Computed values

## α-quartz SiO₂ (P3₂21), As-for-Si substitution adjacent to a N-for-O substitution (AsSi–NO), charge +1, spin 1/2, about C1 symmetry, nucleus: O with 2 Si at 1.60 to 1.63 Å, 2.76 Å from the atom with the most spin
HSE06 results
a_iso(¹⁷O): -0.37 MHz
¹⁷O dipolar hyperfine coupling T (A∥ = a_iso + 2T): -2.14 MHz
electric quadrupole interaction constant eQV_zz/h of O-17: -5.21 MHz
η_Q: 0.20
local spin population from Voronoi analysis: 0.010 electrons
p-projected spin magnetization within the atom's PAW sphere: 0.009 electrons

## amorphous SiO₂ layer on beta-Ga₂O₃(010), mean line of the regular Si atoms inside the amorphous SiO2 in a stack
PBEsol on HSE06 geometries results
remark: one small model of the interface; the frozen core made Si's shifts 12% too large in test molecules
σ(ΔE_B) over atoms for Si 2p (initial state): 0.20 eV

## amorphous InGaZnO₄, O atom (of a hydroxyl; neighbours Zn at 1.91 Å (which has 3 O), In at 2.11 Å (6 O), Zn at 2.40 Å (5 O); H at 0.998 Å; 1.0 Å from the defect) at interstitial H (charge -1; as a hydroxyl; nearest metals Zn at 2.2 Å, Zn at 2.4 Å, In at 2.8 Å, Ga at 2.9 Å and Zn at 3.1 Å)
r2SCAN ΔSCF results
remark: a learned potential made the glass; metals trap two of the electrons, and in HSE06 such forms are almost never as stable as charge +1; includes a lasting rearrangement of the glass; without the cell's charged background, about 0.2 eV higher per unit of positive charge
O 1s core-level shift (CLS) from the mean O binding energy in the pristine film: 0.69 eV

## GaP (F-43m), As substituting for Ga at the (110) antiphase boundary, after in-plane rigid-body translation from the ideal structure, charge state 0, relative to the same site in the bulk
r2SCAN (VASP) results
remark: not checked against measurements; the reference site may not be converged
site energy at 0.9 Å from the fault center with 3 P and 1 Ga neighbors: -0.568 eV
E_seg (2.9 Å from the fault midplane, coordinated by 4 P): -0.285 eV
E_seg (4.9 Å from the fault midplane, coordinated by 4 P): -0.014 eV
E_seg (6.8 Å from the fault midplane, coordinated by 4 P): -0.104 eV

## SiCl₃N(CH₃)₂* decomposition to N(CH₃)₂* + SiCl₃* on an Si-terminated MnP-type RhSi(011) slab with axes labelled so that b < a < c
RPBE//rev-vdW-DF2 results
remark: not checked against measurements
ΔE_rxn (species adsorbed separately): -0.72 eV

## Ru–S bond scission on electron attachment to gas-phase RuS giving Ru⁻ and neutral S
CCSD(T)//ωB97X-D3(BJ) results
remark: not checked against measurements; an atom's spin-orbit lowering may be too small
0 K thermochemical threshold energy: 2.96 eV

## rearranged NH₂/NH-functionalized a-Si₃N₄ surface, one impact of a neutral 15 eV Ar atom, incident along the normal, aimed at a point 0.1 Å from the middle of the widest gap between the top atoms, on a line that passes 1.87 Å from H 2.1 Å below the top and 0.54 Å from N 3.1 Å below the top, slab at 0 K
r2SCAN molecular dynamics results
remark: the total energy wasn't well conserved; one trajectory, not a mean; a learned potential made the glass
largest kinetic energy acquired by a recoiling Si atom of the target: 0.85 eV
largest kinetic energy acquired by a recoiling N atom of the target: 4.60 eV
largest kinetic energy acquired by a recoiling H atom of the target: 0.40 eV

## the gas-phase ion-pair formation e⁻ + SiOCl(OH) → SiOCl⁺ + OH⁻ + e⁻
B2GP-PLYP-D3(BJ)//ωB97X-D3(BJ) results
remark: not checked against measurements
0 K thermochemical threshold energy: 12.71 eV

## reaction of WF* with H* forming W* and HF* on W(110)
harmonic transition-state theory on rev-vdW-DF2 results
remark: this method missed its lab check on barriers; probably too high; only an estimate, as no saddle converged
log10 of the forward reaction rate per site in s⁻¹ at unit coverages and 200 °C: -10.7
log10 of the forward reaction rate per site in s⁻¹ at unit coverages and 300 °C: -6.1
log10 of the forward reaction rate per site in s⁻¹ at unit coverages and 400 °C: -2.8
log10 of the reverse rate coefficient in s⁻¹ per surface site at 300 °C, for unit coverages of the reacting species: 12.9

## gaseous AcOMe⁻, doublet, in loosely held pieces, anion of: methyl acetate
ωB97X-D3(BJ) results
remark: the ion is at best metastable
zero-point energy: 2.172 eV

## amorphous MoO₃, OH coverage 4.1 nm⁻² (native MoOx model), Hf(NO3)4 adsorbed, cell footprint 1.46 nm²
r2SCAN+rVV10 results
remark: one patch of a glass that a learned potential made
μ_cell(after adsorption) − μ_cell(before adsorption), positive for the positive end outward: -0.40 e Å
zero-point energy correction to the adsorption energy: 0.05 eV
adsorption entropy ΔS_ads at 250 °C and 1 bar, harmonic approximation: -227 J/(mol K)

## addition OsO₄(g) + CH₄(g) → OsO₂(CH₃O)(OH)(g)
PBE0-D3(BJ)//ωB97X-D3(BJ) results
remark: not checked against measurements
molar reaction enthalpy Δ_rH at T = 298 K: -35.4 kJ mol⁻¹

## isolated Cu adatom at an Ru-alloyed A-type step edge on Cu(111) (Ru in alternate edge sites)
transition-state theory on RPBE with PBEsol's prefactor results
remark: the same calculation in r2SCAN+rVV10 missed its lab check on barriers; the added element's arrangement is assumed; the prefactor is assumed, and may be tenfold off
step-down rate per path via exchange with a step-edge atom at 25 °C: 4.5e+09 s⁻¹
step-down rate per path via exchange with a step-edge atom at 100 °C: 1.5e+10 s⁻¹
step-down rate per path via exchange with a step-edge atom at 250 °C: 6.1e+10 s⁻¹

## NH₃-assisted hydrolysis of the Si–O bond in the SiO₂ cluster model Si(OH)₃-OSiH₃ in aqueous solution, 1 M etchant, 3 more waters treated explicitly, associative channel
B3LYP-D4/C-PCM results
remark: this method missed its lab check
ΔG(lower → upper point) at T = 25 °C using the barrier-determining pair from ωB97M-V: 66.6 kJ mol⁻¹

## the Ta-terminated rock-salt TaN(111) / hcp Ru(0001) junction, listed from the bottom up, matched at 3:4 surface cells, strained by up to 0.2%, each crystal's close-packed rows turned from the last one's by 30°
PBEsol+SOC + Landauer transport results
remark: the same calculation in r2SCAN missed its lab check on sharp joins of pure metals; an idealized interface
RA product: 0.914 fΩ m²
mean electron reflection coefficient for incidence from the bottom TaN layer: 58.7 %
mean electron reflection probability for incidence from the upper Ru: 60.3 %
Landauer conductance divided by cross-sectional area: 0.6513 ×10¹⁵ S/m²

## (20-21)[1-210] symmetric tilt grain boundary in AlB2-type TiB2
RPBE results
remark: not checked against measurements
grain boundary formation energy: 2.244 J/m^2

## [Ce(C₄H₄O₆)(H₂O)₆]+ (solvent: water), dodecahedral, doublet, ligand bound by 2 carboxyl O, protonated at alcohol O ×2; ligand, in any protonation state: L-tartrate
B3LYP-D4/C-PCM with no outer waters results
minimum Ce–O_carboxyl bond distance: 2.442 Å
maximum bond length d(Ce–O) to the ligand's carboxyl oxygen: 2.473 Å
distance from Ce to the nearest coordinated water oxygen: 2.575 Å
d_max(Ce–OH2): 2.605 Å

## 4H-SiC, Ge-for-C substitution (GeC), polytype 4H, C h-site, defect charge +2, spin 2S = 2
r2SCAN results
remark: rough, as its electronic state depends on the k-points
distance between Ge and its nearest Si neighbour: 2.19 Å
Ge–Si distance to the 2nd nearest Si atom: 2.23 Å
3rd to 4th shortest Ge–Si interatomic distance: 2.24 Å

## Ta (Im-3m), step edge parallel to [1-11] between (110) terraces, non-reconstructed (5 4 -1) vicinal slab, 1 ML step height, 12.1 Å terrace width
LDA on rescaled PBEsol geometries results
remark: the same calculation in r2SCAN+rVV10 missed its lab check
step formation energy E_step per unit cell along the step: 517 meV
ledge energy per unit length: 183.3 meV/Å

## amorphous indium-zinc oxide (5:1 In:Zn), In atom (bonded to 5 O; 3.91 Å from the defect) at interstitial H (charge -1; as H on metal; nearest metals In at 1.9 Å, In at 2.0 Å, In at 2.2 Å, In at 3.2 Å and Zn at 3.3 Å)
HSE06 on r2SCAN geometries results
remark: such values missed their lab check, which had only other elements; a learned potential made the glass; usually not the lowest form at this charge
nuclear quadrupole interaction constant C_Q(¹¹⁵In): 282 MHz

## amorphous In-Ga-Zn-O (In:Ga:Zn = 1:4:1), Ga atom (bonded to 4 O; 2.83 Å from the defect) at an O vacancy (charge 0; the missing O was bonded to 3 Ga; nearest metals Ga at 1.4 Å, Ga at 1.6 Å, Ga at 2.1 Å, Ga at 2.8 Å and Ga at 3.4 Å)
HSE06 on r2SCAN geometries results
remark: such values missed their lab check; a learned potential made the glass
nuclear quadrupole coupling constant C_Q of ⁷¹Ga: -14.9 MHz

## Ru(PF₃)* dissociation into Ru* and PF₃* on O-precovered Ru(0001) (9.8 O/nm²), 1.02 nm² of surface per periodic cell
rev-vdW-DF2 results
remark: the barrier may be too high, as the path starts above the reactants' lowest state; the saddle has no imaginary mode on a rigid slab
d_TS(Ru-F), breaking bond: 2.46 Å
q_ads(TS), net Bader charge: 0.64 e
ZPVE correction to the forward barrier height: -0.01 eV

## CuAu-type In₀.₅Ga₀.₅As, diffusion of interstitial Mg, an ordered alloy, path: the lowest for long-range travel within one plane, charge +2
PBEsol results
remark: not checked against measurements
migration barrier E_m: 0.79 eV

## amorphous indium-zinc oxide (1:3 In:Zn), Zn atom (with a share of the trapped electrons; neighbours O at 1.98, 2.01 and 2.01 Å; nearest metal Zn at 2.45 Å; 2.57 Å from the defect) at interstitial H (charge -1; as a hydroxyl; nearest metals Zn at 2.3 Å, Zn at 2.5 Å, Zn at 2.6 Å, In at 2.7 Å and Zn at 3.0 Å)
HSE06 ΔSCF on r2SCAN geometries results
remark: not checked against measurements; a learned potential made the glass; it may ionize in a larger cell; metals trap two of the electrons, and in HSE06 such forms are almost never as stable as charge +1; without the cell's charged background, about 0.2 eV higher per unit of positive charge
Zn 2p core-level shift (CLS) from the mean Zn binding energy in the pristine film: -0.79 eV

## *CH₃CHCH₂ → *CH₃CHCH + *H over Co(0001)
harmonic transition-state theory on r2SCAN+rVV10//rev-vdW-DF2 results
remark: the same calculation in rev-vdW-DF2 missed its lab check on barriers
log₁₀ of the forward rate constant k_f (s⁻¹) at 200 °C: 7.3
log₁₀ of the forward rate constant k_f (s⁻¹) at 300 °C: 8.3
log₁₀ of the forward rate constant k_f (s⁻¹) at 400 °C: 9.1
log10 of the reverse rate coefficient in s⁻¹ per surface site at 300 °C, for unit coverages of the reacting species: 8.1
log10 of the fraction of gas-phase collisions with the surface that lead to reaction at 300 °C: 0.0

## the gas-phase reaction AlH(CH3)Br → AlHBr + CH3
ωB97M(2)//PBE0-D3(BJ) results
remark: not checked against measurements
enthalpy change for the reaction at 298 K: 349.3 kJ mol⁻¹

## H:Si₀.₅Ge₀.₅(100)-(2×1) with both atoms of every dimer singly H-terminated, surface Ge atom (bonded to H and 2 Ge, and to Hf of the adsorbate; 0.2 Å above the adsorbate-free surface's top heavy atom) beside reacted Hf(OMe)4 (inserted into a surface Ge-Si bond), adsorbed at a surface density of 0.82 × 10¹⁴ per cm²
HSE06 ΔSCF on r2SCAN+rVV10 geometries results
remark: its lab check passed, but had no case like this; one random arrangement of the alloy; a 3p hole stands in for the 3d one; other products may be lower
Ge 3d5/2 core ionization energy (relative to the vacuum level of the surface with no adsorbate, calibrated using one experimental peak): 33.30 eV
Ge 3d5/2 binding energy shift relative to the substrate peak: -0.39 eV

## gas-phase dissociative ionization e⁻ + Zr(OMe) → Zr⁺ + OCH3 + 2 e⁻
PBE0-D3(BJ)//ωB97X-D3(BJ) results
remark: not checked against measurements; an atom's spin-orbit lowering may be too small
0 K thermochemical threshold energy: 11.03 eV

## amorphous Ta2O5 with 4.7 OH per nm², reaction AcOH* → AcOH at a full inhibitor layer of acetic acid (bound by AcOH + OH* → C2H3O2* + H2O; 3.9 per nm²), 1.27 nm² cell
transition-state theory on r2SCAN+rVV10 results
remark: this method missed its lab check on layers' densities and losses; one patch of a glass that a learned potential made; the slab has a lower form; with estimated vibrations
activation energy from the local Arrhenius slope for gaseous product desorption at 250 °C: 0.47 eV
log10 of the product desorption prefactor in s⁻¹ (250 °C): 16.3
decadic logarithm of the rate constant for release of the gaseous product from the surface in s⁻¹ at 250 °C: 11.8

## one Al atom on free-standing pristine monolayer MoS₂ in the 1H phase, under 2% biaxial tension, in its adsorbed configuration
r2SCAN+rVV10 results
remark: this method missed its lab check
magnitude of z relative to the sheet midplane: 3.25 Å

## gas-phase reaction BMe2Ph → BMe2 + Ph
a collision-limit estimate on r2SCAN-D4//PBE0-D3(BJ) results
remark: not checked against measurements
common logarithm of an upper bound on the high-pressure-limit rate constant in s⁻¹ at 200 °C: -29.7
common logarithm of an upper bound on the high-pressure-limit rate constant in s⁻¹ at 300 °C: -21.1
common logarithm of an upper bound on the high-pressure-limit rate constant in s⁻¹ at 400 °C: -15.0

## homogeneous gas-phase protolytic reaction between IrF₆ and CH₃OH producing Ir(CH₃O)F₅ and HF
PBE0-D3(BJ)//ωB97X-D3(BJ) results
remark: the same calculation in ωB97M-V missed its lab check on activation energies; strong spin-orbit coupling is left out
enthalpy change from separated reactants to the quartet-path TS at 298 K: 101.7 kJ mol⁻¹